Computed values

When 1T-ZrS2 monolayer, free-standing, with one top-side S point vacancy and one Pb atom (adsorption from the upper side, 47 sheet atoms per supercell) is calculated with r2SCAN+rVV10 (remark: the spin state depends on the k-mesh), the highest occupied molecular orbital (HOMO) energy with respect to the vacuum on the atom's side of the sheet is -5.03 eV and the LUMO energy relative to the vacuum level on the atom's side is -4.93 eV.
When an ordered monolayer of the carboxylic acid C3H6O2 (R-COOH → RCOO* + ½ H2, R = ethyl) on (111) face of bare aluminum (1-molecule cell, 4.84 molecules/nm²) is calculated with r2SCAN+rVV10 on rev-vdW-DF2 geometries (remark: not checked against measurements), the substrate workfunction (WF) before SAM deposition is 4.20 eV.
We ran PBEsol ΔSCF on r2SCAN+rVV10 geometries on a C atom (bonded to H, O and 2 C) of intact adsorbed iPrOH on bare Cu2O(111) (coverage 0.81 per nm²) (remark: its lab check passed, but had no case like this; another termination may be more stable; the surface is metastable, as it has a lower form; includes a rearrangement of the slab; less sure, as electrons probably drifted into a level that the hole pulls down) and found that its C 1s core-level binding energy (CLBE, from the surface's pre-adsorption vacuum level, aligned to one measured peak) is 292.22 eV.
When Fe diffusion by exchange with a vacancy in Ni2Al3 [P-3m1] (Al-site substitutional–vacancy pair, vacancy also on the Al site) is calculated with optB86b-vdW on r2SCAN geometries (remark: not checked against measurements; activation energies built on it missed their lab check), the E_m in the (001) plane is 0.89 eV, the E_m (3D), upper bound is 1.00 eV and the highest saddle-point energy for solute jumps, relative to the most stable solute–vacancy pair is 1.00 eV.
When Li incorporated on the Ga sublattice complexed with As incorporated on the N sublattice in wurtzite gallium nitride [P63mc] (charge +1, spin 1/2, about C1 symmetry, nucleus: Ga with 3 N at 1.91 to 1.94 Å and 1 As at 2.46 Å, 2.46 Å from the atom with the most spin) is calculated with HSE06 hybrid DFT (remark: a lower, rearranged state exists), the C_Q(⁶⁹Ga) is 31.1 MHz, the asymmetry parameter η is 0.39, the N↑ − N↓ in the atom's Voronoi cell is 0.052 electrons, the s contribution to the site's PAW-sphere spin magnetisation is 0.003 electrons, the site-projected net spin of p character (PAW sphere) is 0.022 electrons and the N_d↑ − N_d↓ in the atom's PAW sphere is 0.008 electrons.
We ran r2SCAN molecular dynamics on the recoil ejection of HF from the surface of β-Si3N4(0001):NH2,NH (6.0 and 6.0 nm⁻²) with 1.3 nm⁻² HF then added (single trajectory, 1.511 eV kick to the whole HF along the outward normal, not covalently bound, F 0.94 Å below the topmost atom, 1.50 nm² surface cell at 0 K) (remark: may be off, as the trajectory didn't conserve energy well) and found that its force pulling the HF fragment back toward the surface at 14.8 fs is 0.63 eV/Å, its force pulling the HF fragment back toward the surface at 29.8 fs is 0.48 eV/Å, its force pulling the HF fragment back toward the surface at 46.3 fs is 0.46 eV/Å, its force pulling the HF fragment back toward the surface at 65.78 fs is 0.28 eV/Å, its force pulling the HF fragment back toward the surface at 88.13 fs is 0.15 eV/Å and its force pulling the HF fragment back toward the surface at 113.03 fs is 0.10 eV/Å.
We ran PBEsol on HSE06 geometries on a vacancy on the O sublattice complexed with Y incorporated on the Hf sublattice in hafnium oxide [Pca21] (charge 0, spin 1/2, on the O site with 3 Hf at a mean 2.10 Å, about C1 symmetry, nucleus: Hf with 6 O at 2.03 to 2.20 Å, with the most spin) (remark: hardly checked against measurements for such a metal; the electron may be partly the host's own; the orbital term is left out, and may be large; the isotropic part lacks core polarization) and found that its isotropic hyperfine coupling constant of ¹⁷⁷Hf is 146 MHz and its dipolar ¹⁷⁷Hf hyperfine coupling constant T (A∥ = a_iso + 2T) is 10.8 MHz.
We ran r2SCAN on r2SCAN+rVV10 geometries on a C atom (in C12H10Co2O6; bonded to H, C and 2 Co) of reacted dicobalt hexacarbonyl tert-butylacetylene (rearranged) on pristine (-111) facet of m-ZrO2 (coverage 0.75 × 10¹⁴ cm⁻²) (remark: other products may be lower) and found that its atoms-in-molecules (AIM) charge on C in the ground state is -0.29 e, its net Bader charge of the core-ionized carbon atom, core-hole charge included is -1.10 e and its Bader electrons gained by the adsorbate upon core-hole creation (overestimates the charge transfer) is 0.21.
We ran r2SCAN+rVV10 on the etch step F2(g) → F (on a further Si and a further Si) + F (on the site's own Si), with the surface's Si-Si parted (the first reaction of F2 near the Si-Si dimer bond of (*Si)2(*SiH)SiH; biaxially strained by +2%) on H/Si(100)-(2×1) with H-Si-Si-H dimers (simulation box with 1.23 nm² in-plane area) and found that its Δμ_z per cell (surface with adsorbed products − initial surface, z pointing out of the surface) is -0.11 e Å.
When the WO2Cl2 + BBr3 → WO2BrCl + BBr2Cl TS (ligand exchange, gas phase) (singlet pathway, elementary step 1 of 2) is calculated with ωB97X-D3(BJ), the imaginary frequency ν‡ (absolute value) is 137 cm-1 and the Σq_Hirshfeld (atoms of reactant 1) is 0.00 e.
We ran rev-vdW-DF2 on outward O diffusion at W(110) (10.5 O/nm² adlayer (6/cell), weakest-bound atom, 2.15–4.3 Å deep → subsurface ≤ 2.15 Å deep, most stable site of each range, rest on the surface) (remark: not checked against measurements; not the effective barrier, as the route passes a lower minimum that would trap the atom) and found that its E_TS − E_IS without zero-point energy is 0.66 eV.
We ran r2SCAN+rVV10 on the etch step (*Ge)GeCl3 + Cl2(g) → *GeCl + GeCl4(g) (Cl2 breaking the last Ge-Ge back bond; once the site has reacted with 2 HCl) on (111) surface of germanium with every outermost atom terminated by a single hydrogen atom (simulation box with 1.25 nm² in-plane area) (remark: its k-points omit Γ, so the gap may be too wide; may include the relief of strain in an etched pit) and found that its slab HOMO energy vs. vacuum after reaction, with any gas-phase product removed is -4.96 eV and its position of the slab's lowest empty electronic level after the step and loss of any gaseous product (vacuum level set to zero) is -3.44 eV.
When La,Ta-codoped polar orthorhombic HfO2 (Pca2₁) with 6.25% La and 6.25% Ta on the cation sites (epitaxially strained to the (001) plane of the polar phase at +2% biaxial strain, in its own lowest-energy orientation, single Hf28La2Ta2O64 SQS) is calculated with GGA-PBEsol (remark: not checked against measurements), the energy relative to the polar orthorhombic Pca2_1 film is -10.5 meV per formula unit.
We ran one-shot HSE06 on r2SCAN+rVV10 orbitals and geometries on an unsupported (001) nanosheet comprising 6 cationic layers of m-Hf0.5Zr0.5O2 (P21/c) (Hf and Zr in alternate planes, 2×1 cell, bare, doped with 1 Ti for Hf per 53 Å² cell, dopants in the second cation layer at the face with the lower vacuum level before doping) (remark: not checked against measurements; the k-mesh can miss a band edge) and found that its ionisation potential at the surface with the higher vacuum level before doping is 8.60 eV, its ionization potential, face with the lower vacuum level before doping is 8.12 eV, its EA, face with the higher undoped vacuum level is 3.63 eV, its χ, face with the lower vacuum level pre-doping is 3.15 eV and its computed electronic band gap (counting any surface states) is 4.97 eV.
We ran r2SCAN+rVV10 on the reaction Si2H6(g) → SiH3* + SiH3* (dissociative adsorption; SiH3 goes to the Ga atom and SiH3 to the P atom) at the two atoms of one dimer (bare Ga and bare P) on clean GaP (001) 2×4 mixed-dimer structure (simulation box cross-sectional area: 2.36 nm2) (remark: its k-points omit Γ, so the gap may be too wide) and found that its E_HOMO − E_vac of the slab before the reaction step is -4.89 eV and its position of the initial slab's lowest empty electronic state relative to E_vac is -3.41 eV.
When S migration in bulk Ir is calculated with r2SCAN meta-GGA (remark: this method missed its lab check), the E_m of the substitutional S–Ir vacancy pair is 1.97 eV.
When an In atom (bonded to 5 O; 2.75 Å from the defect) at an O vacancy holding one H (charge +1; as H on metal; the missing O was bonded to 3 In and 1 Zn; nearest metals In at 2.2 Å, In at 2.3 Å, Zn at 2.7 Å, In at 2.7 Å and Zn at 3.6 Å) in amorphous InGaZnO_x (In/Ga/Zn molar ratio 10/1/1) is calculated with r2SCAN meta-GGA (remark: not checked against measurements; a learned potential made the glass; without the cell's charged background, about 0.2 eV higher per unit of positive charge; with the core hole its sign may differ), the initial-state ΔBE(In 1s) vs. the In mean in the defect-free film is 0.35 eV and the In 1s binding energy shift in the initial-state approximation, relative to the same atom without the defect is 0.17 eV.
We ran B3LYP-D4/C-PCM with no outer waters on the aqueous species Cu(NH3)5(H2O)³⁺ (oct., spin mult. 3) and found that its minimum Cu–N_ammine distance is 2.043 angstrom, its longest Cu–NH3 bond length is 2.068 angstrom and its Cu–OH2 bond length is 2.102 angstrom.
We ran ωB97M-V with measured sublimation enthalpies on the reaction 1/2 [RhCl(PF3)2]2(g) + 1/2 HCOOH(g) → Rh(s) + 2 PF3(g) + 1/2 CO2(g) + HCl(g) (remark: this method missed its lab check) and found that its ΔH_rxn(298 K) is 0.60 eV.
We ran HISS + one-dimensional multiphonon theory with HSE06 coupling on Re incorporated on the In sublattice in zincblende indium phosphide [F-43m] (spin state with total moment 2 μB for defect charge +2 and 1 μB for defect charge +1) (remark: other routes probably dominate; such values missed their lab check badly, and real capture can be far faster) and found that its hole capture cross section by direct multiphonon emission at 300 K for the defect in charge state +1 is 3e-21 cm².
We ran transition-state theory on HSE06-D3(BJ)//r2SCAN+rVV10 on the reaction O-VOCl2* + H2O → O-VCl2(OH)2* (addition across a double bond; following O-H* + VOCl3 → O-VOCl2* + HCl; the grafted V is bonded to one O of the surface) on hydroxylated α-cristobalite SiO2(101) with 4.9 single silanols per nm² (slab model with a 1.63 nm² lateral cell) (remark: not checked against measurements) and found that its log10 of the number of barrier crossings per second per free site from the gas at 1 Torr, 100 °C is -6.2, its log10 of the number of barrier crossings per second per free site from the gas at 1 Torr, 200 °C is -4.8, its log10 of the number of barrier crossings per second per free site from the gas at 1 Torr, 300 °C is -3.9, its log10 of the number of barrier crossings per second per free site from the gas at 1 Torr, 400 °C is -3.2, its log10 of the rate constant in s⁻¹ from the adsorbed state at 100 °C is -4.3 and its log10 of the rate constant in s⁻¹ from the adsorbed state at 200 °C is -1.1.
When a substitutional Hf dopant in cubic diamond (carbon) (charge +1, spin 1/2, about Cs symmetry, nucleus: C with 4 C at 1.51 to 1.55 Å, 2.26 Å from the atom with the most spin, mean of 2 alike) is calculated with HSE06 hybrid DFT, the principal ¹³C hyperfine coupling constant of smallest magnitude is 8.34 MHz, the middle principal component of the carbon-13 HFC tensor (ordered by magnitude) is 8.73 MHz, the ¹³C hyperfine tensor eigenvalue with the largest absolute value is 15.5 MHz and the core spin-polarisation contribution to the ¹³C Fermi contact term is -2.02 MHz.
When Zn2SnO4 (P4122) with W at 3.1×10²¹ cm⁻³ on 12.5% of Zn sites (neutral dopant in a periodic supercell, site coordinated by 6 O, undoped r2SCAN lattice parameters, site symmetry 2, without SOC) is calculated with TASK on r2SCAN geometries (remark: the same calculation in HSE06 missed its lab check), the ΔE_BM (pristine host, rigid-band model, equal electron density) is 1.800 eV, the optical effective mass for the same electron doping modeled by a rigid Fermi-level shift in the undoped host is 0.619 m_0 and the bare plasma frequency ω_p of the pristine host under rigid-band n-type doping to the same carrier density is 2.62 eV.
We ran HSE06 hybrid DFT on Co incorporated on the Ti sublattice in tetragonal strontium titanate (charge 0, spin 1/2, about C1 symmetry, nucleus: O with 1 Co at 1.91 Å, 1 Ti at 1.98 Å and 4 Sr at 2.66 to 2.77 Å, 1.91 Å from the atom with the most spin) (remark: some of the distortion may be the host's own) and found that its isotropic part of the ¹⁷O hyperfine tensor is 1.75 MHz, its ¹⁷O anisotropic hfi parameter (A∥ − a)/2 is 6.63 MHz, its ¹⁷O NQCC is -6.47 MHz, its asymmetry parameter η is 0.01, its N↑ − N↓ in the atom's Voronoi cell is -0.048 electrons and its s contribution to the site's PAW-sphere spin magnetisation is -0.001 electrons.
We ran HSE06-D3(BJ)//r2SCAN+rVV10 on the reaction O-AlEt2* + H2O2 → O-AlEt(OEt)* + H2O (oxidant's insertion; following O-H* + AlEt3 → O-AlEt2* + C2H6; the grafted Al is bonded to one O and one OH of the surface) on α-Al2O3(0001), hydroxylated, 15.3 bridging OH groups/nm² (slab model with a 1.37 nm² lateral cell) (remark: not checked against measurements) and found that its binding energy before reaction (negative if bound) is -0.80 eV, its energy of the separated products relative to the separated reactants is -4.45 eV, its energy of the adsorbed products relative to the separated reactants, before desorption is -4.92 eV and its desorption energy of the gaseous product is 0.47 eV.
When AlH3(N(CH3)3) adsorbed on Al/Rh-terminated RhAl(110) precovered with 11.9 F per nm² (slab area 1.01 × 10⁻¹⁴ cm² per cell) is calculated with rev-vdW-DF2 (remark: this method missed its lab check on clean surfaces; the surface itself rearranges; the layer rearranges into a lower form than its reference; an adsorbed state may be short-lived; it may split as it lands; the layer has a lower arrangement that the search missed; may include a further rebuilding of the surface), the adsorption energy ΔE_ads (exothermic negative) is -4.22 eV.
When the etch step HCl(g) → Cl (on 1 Ti) + H (on 1 O), with the surface's Ti-F formed (HCl splitting its H-Cl bond, starting over Ti and O) on fluorinated anatase TiO2(001) (F_term = 4.7 nm⁻²) (periodic surface cell, 1.28 nm² in area) is calculated with r2SCAN+rVV10, the chlorine-hydrogen distance in the transition-state geometry, for the bond that breaks is 1.37 angstrom and the ν_imag of the transition state (lower bound) is 339 cm-1.
We ran HSE06 ΔSCF on r2SCAN+rVV10 geometries on a C atom (bonded to 2 H, C and Al, and to Ga of the surface) of intact adsorbed AlEt3 on bare, unpassivated (110) GaAs (coverage 0.74 × 10¹⁴ cm⁻²) (remark: not checked against measurements; partly dissociated, with a bond stretched by over 18%) and found that its C 1s binding energy minus that of C with bonds to 2 H, C and Al in triethylaluminium vapour is -0.32 eV.
We ran HSE06 band edges on the r2SCAN+rVV10 line-up on the Mo/o-HfO2/Mo stack in short circuit ((001)-oriented Pca2_1 film, (110)-oriented metal) (8 cation planes thick, bcc Mo strained to fit the film, abrupt single-domain model, polarization counted from cubic fluorite, with 1 O removed for each outermost cation at its top interface, polarized toward the top interface) (remark: this method missed its lab check) and found that its electron SBH at the interface on the tail side of the polarization vector is 2.13 eV, its Φ_n (P pointing toward the interface) is 1.05 eV, its hole SBH at the interface on the tail side of the polarization vector is 3.95 eV and its depth of the valence-band maximum below the electrode Fermi level (P toward the interface) is 5.04 eV.
We ran PBE0-D3(BJ)//ωB97X-D3(BJ) on the protonolysis reaction Ta(NH2)Br4(g) + NH3(g) → Ta(NH2)2Br3(g) + HBr(g) (remark: the same calculation in ωB97M-V missed its lab check on activation energies) and found that its H(TS) − ΣH(isolated starting reactants) at 298 K for step 2 of 2 on the singlet path is 16.6 kJ/mol.
When NH2 adsorbed on Mo(110) precovered with 1.1 PhMe per nm² (slab area 1.75 × 10⁻¹⁴ cm² per cell) is calculated with rev-vdW-DF2 (remark: this method missed its lab check on clean surfaces), the energy of formation from NH3(g) and H2(g) is -1.16 eV.
We ran TASK on r2SCAN+rVV10 geometries on 2H-phase MoS2 (P63/mmc) with 1.56% Br-for-S substitution (dopant concentration 5.8×10²⁰ cm⁻³) (bulk layered, fixed cell of the undoped crystal (r2SCAN+rVV10), periodic neutral dopants, mirror-only m site, SOC excluded) (remark: not checked against measurements; another form is close in energy, and other methods may prefer it) and found that its computed mean energy of the majority-spin in-gap impurity band above the valence band maximum is 0.84 eV, its computed lower edge of the spin-up (majority) impurity band in the bandgap relative to E_V is 0.78 eV, its computed upper edge of the majority-spin impurity band in the gap, measured from the valence band maximum is 0.89 eV, its fractional occupation of the majority-spin impurity band in the band gap is 99 %, its percentage bromine character of the dopant-induced in-gap band in the majority spin channel is 10 % and its contribution from the neighbours of Br to the impurity band in the band gap (majority spin) is 61 %.